Computed values

Q: What does DD-r2SCAN give for the N–Ca complex (N_O–Ca_Hf) in monoclinic HfO2 [P21/c] (in its lowest form at each charge) (remark: its two charges lie on unlike sites or axes; not checked against measurements)?
A: The ε(1+/2+) − E_v is 1.97 eV, the pressure derivative of the (+2/+1) level position above the valence-band maximum is 7 meV/GPa and the pressure dependence of the (+2/+1) level depth below E_C, d(E_C − E_T)/dP is 1 meV/GPa.

Q: What does r2SCAN-D4/SMD//B3LYP-D4 give for water attack on the Si-O linkage in the Si(OSiH3)3-OH cluster (a model of SiO2), assisted by NH4⁺, in aqueous solution (3 further explicit waters, etchant at 1 mol/L, associative path) (remark: this method missed its lab check)?
A: The complexation free energy at 25 °C (reactant complex minus separated reactants) is 22.5 kJ/mol, the G_rel of the 1st TS (Si–O formation with 2-fold H transfer, 25 °C, separated reactants as reference) is 75.5 kJ/mol, the free energy of the adduct intermediate relative to the isolated reactants at 25 °C is 77.3 kJ/mol and the G_rel of the product complex (25 °C, reference: infinitely separated reactants) is 21.3 kJ/mol.

Task: estimate the HSE06 result for Sr at the Hf position in HfZrO4 [Pc] (net spin 1 μB at charge -1 and 0 μB at charge -2) (remark: one charge is never the lowest (negative U); such values missed their lab check).
Answer: effective phonon energy ħΩ in charge state -1, along the -1/-2 configuration coordinate 31 meV, Franck–Condon shift d_FC in charge state -2, from the geometry of charge state -1 1.66 eV, Huang–Rhys factor S for relaxation in charge state -2 from the geometry of charge state -1 46, effective phonon energy ħΩ in charge state -2, along the -1/-2 configuration coordinate 32 meV and emission FWHM at 0 K for electron capture in charge state -1 0.64 eV

Task: estimate the r2SCAN result for an In atom (with a share of the trapped electrons; neighbours O at 2.17, 2.18 and 2.19 Å; nearest metal Zn at 3.01 Å; 1.89 Å from the defect) at an O vacancy with one H 2.7 Å away (charge -1; as H on metal; the missing O was bonded to 4 In; the metals nearest to the vacant site are In at 1.9 Å, In at 2.3 Å, In at 2.6 Å, In at 2.7 Å and In at 2.8 Å) in amorphous multicomponent oxide with In, Ga and Zn cations in a mole ratio of 3:1:1 (remark: such values missed their lab check, which had only other elements; a learned potential made the glass; it may ionize in a larger cell; metals trap two of the electrons, and in HSE06 such forms are almost never as stable as charge +1).
Answer: ¹¹⁵In quadrupolar coupling constant C_Q -239 MHz and quadrupole asymmetry parameter η 0.18